Simulation summary

DFT-LDA run on Ca2Pb4Se3S3 (space group P2/m) finished: hole effective mass m_h* harmonically averaged over directions = 0.209 m₀, Voigt–Reuss–Hill shear modulus = 35.51 GPa, Young's modulus (Voigt–Reuss–Hill average) = 89.41 GPa, VRH Poisson's ratio = 0.259, longitudinal sound speed in the polycrystalline material = 3.999 km/s
optB86b-vdW run on Pb3MgS4 (space group P4/mmm), (001) plane strained biaxially by +3%, remaining dimensions unchanged finished: hole effective mass m_h* harmonically averaged over directions = 0.158 m₀
rev-vdW-DF2 run on Cs2NaNF6 (space group Fm-3m) (remark: doubtful) finished: hole effective mass m_h* harmonically averaged over directions = 6.771 m₀
DFT (r2SCAN) run on HgB2GeO6 (space group R-3), -2.25% isotropic strain within the (11-20) plane finished: hole effective mass m_h* harmonically averaged over directions = 1.737 m₀, ΔE vs. the undeformed cell = 9.672 meV per atom, mean in-plane normal stress in the tension-positive convention = -6.732 GPa
DFT (r2SCAN) run on MgCd2ZnSe4 (space group P1) finished: hole effective mass m_h* harmonically averaged over directions = 0.378 m₀
rVV10 run on GeBr4 (space group C2/c), 8 GPa (remark: doubtful) finished: hole effective mass m_h* harmonically averaged over directions = 0.566 m₀
hybrid DFT (HSE06) run on Sc4SnSb2Se (space group I-42m) (remark: doubtful) finished: hole effective mass m_h* harmonically averaged over directions = 1.050 m₀
DFT-LDA run on CH6F6N3Sb (space group R-3m) (remark: doubtful) finished: hole effective mass m_h* harmonically averaged over directions = 6.314 m₀
AM05 run on BeZnTe2 (space group Pm), ordered Pm structure with 58% unlike-atom pairs finished: hole effective mass m_h* harmonically averaged over directions = 0.349 m₀
mBEEF run on Ag2CoSnS4 (space group I-4) finished: hole effective mass m_h* harmonically averaged over directions = 0.868 m₀, largest single-site spin moment (m_max) = 2.245 Bohr magnetons
optB88-vdW run on Bi2Te3 (space group P2_1/m) finished: hole effective mass m_h* harmonically averaged over directions = 0.363 m₀ [measured: Bi2Te3 (R-3m): hole mass = 0.21 m_e (300 K)]
DFT (r2SCAN) run on SnCl2F (space group I4/mmm), 6 GPa (remark: doubtful) finished: hole effective mass m_h* harmonically averaged over directions = 0.405 m₀